diamond cubic Si (space group Fd-3m), interstitial silicon, net magnetization 0 μB (q = 0), 1 μB (q = -1); HISS (remark: this method missed its lab check); ε(0/1-) − Ev 1.36 eV; Ec − ε(0/1-) 0.06 eV